Computed values

According to HSE, ordered Ga0.2Al0.8As (No. 160) has a calculated band-gap energy of 2.03 eV.